With r2SCANh, we obtain for Ba8Ca8La8Bi7NbO48 [C2/m] a volume of 15 Å³/atom.

With r2SCAN, we obtain for DyCdIn [P6̄2m, no. 189] a volume of 25 Å³/atom.

Calculations on the ordered Hf₀.₅Ti₀.₅C (101̄4) surface [R3̄m, no. 166] with r2SCAN (remark: on (10−14), C next to Hf, H to C) yield an energy of CH4's fragments side by side in r2SCAN of 0.62 eV.

With r2SCAN, we obtain for Ca3Ga2N4 [I41/acd] a net moment of 0.0 μB/atom.

Calculations on CaCuP [P6₃/mmc, no. 194] with r2SCAN yield a density of 4.07 g/cm³, an energy above competing phases of -131 meV/atom, a cohesive energy of 4.12 eV/atom and a states at Fermi level of 0.04 per eV per atom.

With r2SCAN, we obtain for NaPt₃Ga₂ [P6/mmm, no. 191] a shear modulus of 63 GPa and a Young's modulus of 163 GPa.

With HSE06 with spin-orbit coupling, we obtain for bismuth oxytelluride (Bi₂O₂Te) [I4/mmm, no. 139] a computed band gap of 0.1 eV.

Calculations on NdPt₃Ga₂ [P6/mmm, no. 191] with r2SCAN yield a bulk modulus of 166 GPa.

With r2SCAN+U, we obtain for Ba₇Cu₂₄CoO₃₂ [Fmm2, no. 42] a largest atomic moment of 2.57 μB and a magnetisation of 0.00 T.

With r2SCAN+rVV10, we obtain for Zn4Te3Se [P-43m] a bulk modulus of 55 GPa.

Calculations on NiGeSb [P2₁/c, no. 14] with r2SCAN+rVV10 yield an energy of formation of -0.2 eV/atom.

With r2SCAN+rVV10, we obtain for ordered Ag₂Te₀.₅Se₂.₅ [I4/m, no. 87] an energy of formation of -0.1 eV/atom.